Simulation summary

Q: What does r²SCAN+rVV10 give for the Ag/o-Hf0.5Zr0.5O2/Ag stack in short circuit ((001)-oriented Pca2_1 film, (111)-oriented metal) (8 cation planes thick, ordered alloy, fcc Ag strained to fit the film, abrupt single-domain model, polarization counted from cubic fluorite, polarized from bottom to top, with one O moved from the film's outermost layer into the electrode at the top interface, one per 79 Å², neutral cell, planes counted from the interface that the polarization points away from) (remark: not checked against measurements)?
A: The local density of states at the Fermi energy in cation plane 7 is 0.0072 per eV per cation and the local density of states at the Fermi energy in cation plane 8 is 0.16 per eV per cation.

Q: What does harmonic transition-state theory on optB88-vdW//rev-vdW-DF2 give for cyclo[C(CC)CCHCHCH]* → CCHCHCHCCC* on the Al/Ru-terminated (110) surface of RuAl (remark: the same calculation in rev-vdW-DF2 missed its lab check on barriers)?
A: The log10 of the forward rate constant in s⁻¹ at 200 °C is 5.0, the log10 of the forward rate constant in s⁻¹ at 300 °C is 6.6, the log10 of the forward rate constant in s⁻¹ at 400 °C is 7.7 and the log10 of the reverse rate constant in s⁻¹ at 300 °C is 5.1.

Task: estimate the PBEsol + non-self-consistent spin-orbit coupling on rescaled r²SCAN geometries result for a free-standing 3.09 nm thick (101) film of Os2Al3 (space group I4/mmm) (51 atomic layers, both faces Al-terminated and cut 0.59 Å above the next Al layer, 300 K, current along [010]) (remark: not checked against measurements; functionals differ widely on its moments; run without spin, though it may be magnetic).
Answer: width-normalized ballistic conductance 20.9 G₀/nm, ballistic electrical conductance divided by cross-section area 0.524 ×10¹⁵ S/m², specific ballistic conductance (G/A) divided by its bulk value 0.927 and conductivity relative to bulk at the same constant relaxation time 0.746

Q: What does HSE give for Si_2O≡Si dangling bond near the Si(001)/HfSiO4 interface (0.7 Å into the Si from interface 1, the upper (001) face of Si against HfSiO4, total charge +1, reaction: Si-H + H on an anion → bare Si + H2) (remark: one path at one site in one model; the reactants have a lower arrangement; this method missed its lab check)?
A: The reactant-state energy measured from the separated neutral dangling bond, H2 in vacuum and a hole at the valence band maximum of silicon is -0.84 eV.

Task: estimate the r²SCAN result for a Ga atom (bonded to 4 O; 2.84 Å from the defect) at interstitial H (charge -1; as a hydroxyl; nearest metals Zn at 2.5 Å, Zn at 2.5 Å, Zn at 2.7 Å, Ga at 2.8 Å and In at 3.1 Å) in amorphous In-Ga-Zn oxide (In:Ga:Zn = 1:1:2) (remark: such values missed their lab check; a learned potential made the glass; it may ionize in a larger cell; metals trap two of the electrons, and in HSE06 such forms are almost never as stable as charge +1; includes a lasting rearrangement of the glass).
Answer: ⁷¹Ga NMR quadrupolar coupling parameter C_Q -21.7 MHz and quadrupolar asymmetry 0.10

Task: estimate the ωB97M-V/SMD//B3LYP-D4 result for the reaction of Sn(OH)3(OSnF(OH)2) with HCl in water to yield SnFCl(OH)2 and Sn(OH)4 (undissociated molecules at 1 mol/L in pure water, no explicit solvent) (remark: checked against only a few measurements).
Answer: ΔG_rxn at 25 °C -59.3 kJ mol⁻¹ and reaction electronic energy -48.1 kJ mol⁻¹

Task: estimate the rev-vdW-DF2//r²SCAN+rVV10 result for the etch step F2(g) → F (on a further Si) + F (on the site's neighbour Si and the site's own Si), with the surface's Si-Si (the named bond) parted (the first reaction of F2 near the Si-Si back bond of (*Si)2(*SiF)SiF; biaxially strained by -2%) on fluorine-passivated Si(100)-2×1 surface with one fluorine atom on each dimer atom (1.14 nm² cell) (remark: r2SCAN+rVV10 missed its lab check on barriers; another bond may react more easily).
Answer: E_act (adsorbed reactants → TS) -0.02 eV, ΔE_TS vs. isolated reactants -0.18 eV, reverse barrier 5.32 eV and effective barrier (largest energy rise from an earlier to a later state along the pathway) 0.00 eV

Task: estimate the HSE result for the complex formed by a Zr substitutional on Si and a S substitutional on O in quartz (silica) (space group P3221) (charge +1, spin 1/2, about C1 symmetry, nucleus: Si with 3 O at 1.60 Å and 1 S at 2.13 Å, 2.13 Å from the atom with the most spin).
Answer: atomic spin population (Voronoi partitioning) 0.008 electrons, site-projected net spin of s character (PAW sphere) -0.003 electrons, site-projected net spin of p character (PAW sphere) -0.005 electrons and d contribution to the site's PAW-sphere spin magnetisation 0.002 electrons

Task: estimate the r²SCAN result for F at the symmetric [1-210] tilt grain boundary with (20-21) boundary plane in hcp Ru (substituting for Ru 0.9 Å from the boundary plane, one solute atom per 0.72 nm²) (remark: this method missed its lab check).
Answer: segregation energy from substitutional solution in bulk ruthenium (negative when the solute is bound) -1.66 eV

Q: What does harmonic transition-state theory on r²SCAN+rVV10//rev-vdW-DF2 give for the dissociation of TiF4* into TiF3* and F* on the Si-terminated C54 TiSi2(111) surface precovered with 17.6 H atoms/nm² (1.36 nm² cell) (remark: the same calculation in rev-vdW-DF2 missed its lab check on clean surfaces' barriers; the surface itself rearranges; the layer has a lower arrangement that the search missed; the layer rearranges into a higher form than its reference, and a lower one may exist; the search may have missed a lower arrangement of the layer; may include a further rebuilding of the surface; may be too fast, as any rise to the separated fragments isn't counted)?
A: The log10 of the forward rate constant in s⁻¹ at 200 °C is 1.9, the log10 of the forward rate constant in s⁻¹ at 300 °C is 3.5 and the log10 of the forward rate constant in s⁻¹ at 400 °C is 4.6.

Task: estimate the binary-encounter-Bethe (BEB) theory on G0W0 levels//ωB97X-D3(BJ) result for gaseous Ge(NMe2)4 (name: tetrakis(dimethylamino)germane) (remark: not checked against measurements).
Answer: electron energy at the peak of the ionisation cross section 72 eV

Q: What does ωB97M-V//r²SCAN+rVV10 give for the reaction Zr* + NH3(g) → Zr(NH3)* at a top Zr atom (originally bonded to 6 F) on amorphous-state ZrF4 (1.39 nm² cell) (remark: not checked against measurements; one site of one small amorphous model)?
A: The ΔE of ligand uptake is -1.46 eV.

Q: What does TASK on r²SCAN+rVV10 geometries give for iodine-doped 2H-MoSe2 (P63/mmc) at a doping concentration of 2.0×10²¹ cm⁻³ (6.25% of Se sites) (bulk layered crystal, periodic array of neutral dopants, at the undoped r2SCAN+rVV10 lattice, no spin-orbit coupling) (remark: not checked against measurements)?
A: The E_F − E_C (rigid-band approximation, undoped host at the same electron concentration) is 0.162 eV and the electronic density of states at E_F from the undoped band structure, rigidly filled with the same number of conduction electrons is 2e+22 per eV per cm³.

Task: estimate the HSE06 (partly with r²SCAN force constants) + T-matrix and Boltzmann transport result for a Zn interstitial defect in beta-silicon nitride (neutral, 1e20 defects/cm³, averaged over directions) (remark: the same calculation in r2SCAN missed its lab check; this method makes the pure crystal's conductivity far too high; rough, as an atom is too loosely held to be harmonic).
Answer: lattice contribution to the thermal conductivity at 200 K 170 W m⁻¹ K⁻¹, lattice contribution to the thermal conductivity at 400 K 89.0 W m⁻¹ K⁻¹ and lattice contribution to the thermal conductivity at 600 K 60.5 W m⁻¹ K⁻¹

Task: estimate the RPBE//rev-vdW-DF2 result for the reaction HCOOH* → CHOH* + O* on Mo(110) precovered with 2.9 (CH3)3CN per nm² (1.75 nm² cell).
Answer: E_TS − E(separately adsorbed products) 1.79 eV

Q: What does r²SCAN+rVV10 give for an N atom (in C4H11N2Zr; bonded to 2 C and Zr, and to Zr of the surface) of the adsorbed product of the step O-Zr(NMe2)3* → O-Zr(NMe2)(NMeCH2)* + HNMe2 (earlier: Zr(NMe2)4 binds at O-H and loses NMe2 as HNMe2) on hydroxylated m-ZrO2(-111) at a bridging OH coverage of 4.5 nm⁻² (coverage 0.75 per nm²) (remark: the product may have lower forms)?
A: The nitrogen–carbon bond length is 1.46 Å, the nitrogen–zirconium bond length is 2.16 Å, the N–Zr(surf) bond length is 2.58 Å and the z − z(top heavy atom of the adsorbate-free surface) is 1.1 Å.